Computed values

[SevenNet-l3i5+D3(BJ) (machine-learned potential)] Ge2CO2 in I-4m2 (remark: doubtful: it relaxed to a cell whose proportions differ from the given one's by over 8%): formation energy = -0.7 eV per atom
[PBE] YSc₃N in Pm3̄m: formation energy = -0.5 eV per atom
[PET-MAD-S 1.6 (machine-learned potential)] AlInPAs in P4̄m2: formation energy = -0.5 eV per atom
[WC] K2NiF4-type ZrSr₂O₄ (remark: doubtful: it includes the strain energy of another functional's geometry): formation energy = -3.4 eV per atom
[MACE-MPA-0+D3(BJ) (machine-learned potential)] silica in Imma: formation energy = -3.0 eV per atom [measured: SiO2 (alpha quartz, P3121): formation enthalpy = -910.94 kJ/mol]
[PET-OMat-S (machine-learned potential)] Nb₃Ta₂CN₄ in Amm2: formation energy = -1.0 eV per atom
[r²SCAN] TaTiC₂ in R3̄m (remark: doubtful: it includes the strain energy of another functional's geometry): formation energy = -0.9 eV per atom
[rSCAN] SrPbHf2O6 in Pmm2 (remark: doubtful: it includes the strain energy of another functional's geometry): formation energy = -3.3 eV per atom